Simulation summary

According to r²SCAN, Ga on Si's site next to a vacancy of Si in diamond cubic Si (Fd-3m) (charge +1) (remark: such values missed their lab check; one k-point can split like atoms by about 0.3 eV; the frozen core may make Si's shifts 10 to 20% too large) has an initial-state Si 2p binding-energy shift from the perfect crystal (mean over 3 atoms 2.9 Å from the defect's centre) of -0.01 eV, an initial-state Si 2p binding-energy shift from the perfect crystal (mean over 3 atoms 3.0 Å from the defect's centre) of 0.74 eV, an initial-state Si 2p binding-energy shift from the perfect crystal (mean over 6 atoms 4.0 Å from the defect's centre) of 0.32 eV and an initial-state Si 2p binding-energy shift from the perfect crystal (mean over 3 atoms 4.8 Å from the defect's centre) of 0.18 eV.
According to r²SCAN, F on C's site next to P on Si's site in 4H-SiC (P63mc) (4H polytype, charge +2, on the C site with 4 Si at 1.89 Å and the Si site with 4 C at 1.89 to 1.90 Å) (remark: such values missed their lab check) has an initial-state Si 2p binding-energy shift from the perfect crystal (mean over 2 atoms 2.4 Å from the defect's centre) of 1.77 eV, an initial-state C 1s binding-energy shift from the perfect crystal (one atom 2.4 Å from the defect's centre) of 1.43 eV, an initial-state Si 2p binding-energy shift from the perfect crystal (one atom 2.6 Å from the defect's centre) of 1.58 eV, an initial-state C 1s binding-energy shift from the perfect crystal (one atom 2.6 Å from the defect's centre) of 1.27 eV, an initial-state C 1s binding-energy shift from the perfect crystal (one atom 2.7 Å from the defect's centre) of 1.27 eV and an initial-state C 1s binding-energy shift from the perfect crystal (mean over 2 atoms 3.0 Å from the defect's centre) of 0.91 eV.